Calculated properties

At the r2SCAN+rVV10 level, α-mercury(10-14) surface shows a γ_surf of 0.59 J m⁻².
According to DFT (r2SCAN), the (103) surface of BeCdSn2P4 (I-4) (remark: may be polar) has a γ_surf of 0.85 J m⁻².